First-principles data

| Compound | Space group | Case | Method | Remark | Result |
|---|---|---|---|---|---|
| rutile TiO2 | P42/mnm | Co on Ti's site, charge -2, spin 3/2, about D2h symmetry, nucleus: O with 3 Ti at 1.95 to 1.97 Å, 4.53 Å from the atom with the most spin, mean of 2 alike | PBEsol on HSE06 geometries | - | isotropic ¹⁷O hyperfine coupling a -0.30 MHz; axial ¹⁷O hyperfine coupling b (A∥ = a + 2b) -0.23 MHz; quadrupole coupling eQVzz/h of ¹⁷O 0.92 MHz; net spin on the atom (in its Voronoi cell) 0.004 electrons |
| a-GaZnO (Ga:Zn = 1:5) | - | O atom (bonded to 1 Ga and 3 Zn; 2.49 Å from the defect) (the lower in coupling of 2 such) at an O vacancy holding one H (charge +1; as H on metal; the missing O was bonded to 5 Zn; nearest metals Zn at 1.9 Å, Zn at 2.3 Å, Zn at 2.3 Å, Zn at 2.4 Å and Zn at 2.7 Å) | r2SCAN | such values missed their lab check; a learned potential made the glass | quadrupole coupling C_Q of ¹⁷O -3.62 MHz; field-gradient asymmetry η 0.20 |
| Cl/Si<sub>0.5</sub>Ge<sub>0.5</sub>(100)-(2×1) at a coverage of 1 Cl per dimer atom | - | one impact of a neutral 50 eV Kr atom, normal incidence, b(Cl) = 0.53 Å and b(Ge) = 1.22 Å, with Cl 2.0 Å above the top and Ge at it, T<sub>s</sub> = 0 K | r²SCAN molecular dynamics | one trajectory, not a mean | closest approach of the projectile to any Cl atom 1.61 Å; closest approach of the projectile to any Ge atom 2.80 Å; closest approach of the projectile to any Si atom 2.23 Å; greatest recoil energy of any of the slab's Si atoms 13.07 eV; greatest recoil energy of any of the slab's Ge atoms 27.21 eV; greatest recoil energy of any of the slab's Cl atoms 13.70 eV |
| near-interface Si dangling-bond defect backed by one N and two C at nitrided SiO2 on 4H-SiC(11-20) | - | 0.6 Å into the 4H-SiC from interface 1, total charge 0, reaction: Si-H + NH3 → Si-NH2 + H2 | HISS | one path at one site in one model; the bonds that change differ from those named; not checked against measurements | forward barrier 0.92 eV; reverse barrier 1.58 eV |